Calculated properties

tetragonal FePd₉Ag₂ (P4/mmm), Ag-site Au, 1 out of 4 / mBEEF / density of states within about 0.4 eV of the Fermi level: 0.804 states/eV per atom / spin polarisation near the Fermi level: -30.14 % / net spin moment of the cell: 12.02 μB / largest spin moment on one atom: 3.551 μB
CaZn2Bi2 (P-3m1) / SevenNet-l3i5 (machine-learned potential) / formation energy: -0.27 eV per atom
tetragonal NaZnHgGaO₄ (I4̄) / MACE-MPA-0+D3(BJ) (machine-learned potential) / transverse speed of sound in a polycrystal: 2.074 km/s / elastic Debye temperature: 289.0 K
triclinic Mo₂AsS₂ (P1̄), neutral vacant As site, supercell size: 30 atoms / r²SCAN+D3(BJ)-ATM / density of states within about 0.4 eV of the Fermi level: 0.327 states/eV per atom